{"compound": "Ta-Ir-Cu-Al compound TaIrCuAl", "space_group": "F-43m, No. 216", "method": "PET-OMAD-S (machine-learned potential)", "remark": "without LO-TO splitting", "highest Γ-point phonon frequency [cm^-1]": 276}
{"compound": "Nb-Ru-Al compound NbRu3Al2", "space_group": "Cmmm, No. 65", "method": "PBEsol", "calculated bandgap energy [eV]": 0.00}
{"compound": "Ba6SSe3Te2", "space_group": "C2/m, No. 12", "method": "r²SCAN", "remark": "doubtful", "effective mass of electrons [m0]": 0.41}
{"compound": "RbGeH2", "space_group": "C2, No. 5", "method": "PBEsol", "mean atomic volume [Å³ per atom]": 23.7}
{"compound": "ordered AlTa0.5Nb0.5O4", "space_group": "Imm2, No. 44", "method": "PBEsol0+SOC", "calculated bandgap energy [eV]": 4.70}
{"compound": "α-BaZrP2O8", "method": "r²SCAN", "mean bond length between the Ba site and its 6 nearest neighbours [Å]": 2.828}
{"compound": "Ga4NP2As", "space_group": "I-42m, No. 121", "system": "shear strain of +3.6% between the [110] and [001] directions", "method": "r2SCAN+rVV10", "calculated lowest direct band-gap energy E_dir [eV]": 1.002}
{"compound": "ordered Mg0.25Zn0.75Se0.5Te0.5", "space_group": "P3m1, No. 156", "method": "GW (G₀W₀@HSE06)", "calculated lowest direct band-gap energy E_dir [eV]": 1.946}